With r²SCAN+D3(BJ)-ATM, we obtain for a neutral Pt-on-As antisite in Pt5GaAs (P4/mmm) (28-atom cell, from the pure elements) a defect formation energy of 2.1 eV.